How well do first-principles methods describe K4MnBr6 (R-3c)?

Density: experiment: 3.18 g/cm³ (K4CdCl6 type, powder, 298 K, pycnometry and X-ray) | calculated: r2SCAN meta-GGA 3.19 g/cm³; r2SCAN+U+rVV10 3.29 g/cm³
Lattice constant c: experiment: 15.53 Å (K4CdCl6 type, X-ray powder diffraction) | calculated: HSE06 hybrid DFT 15.74 Å; r2SCAN meta-GGA 15.61 Å
Lattice constant a: experiment: 12.68 Å (K4CdCl6 type, X-ray powder diffraction) | calculated: HSE06 hybrid DFT 12.78 Å; r2SCAN meta-GGA 12.65 Å